Computed values

When substitutional iridium on the zirconium site (IrZr) in monoclinic zirconia (charge 0, spin 1/2, about C1 symmetry, nucleus: Zr with 7 O at 2.06 to 2.32 Å, 3.36 Å from the atom with the most spin) is calculated with r²SCAN on HSE06 geometries (remark: hardly checked against measurements for such a metal; the isotropic part lacks core polarization; in a test radical the isotropic part was over 25% off the all-electron value), the axial hyperfine parameter b of ⁹¹Zr (defined by A∥ = a + 2b) is -1.07 MHz.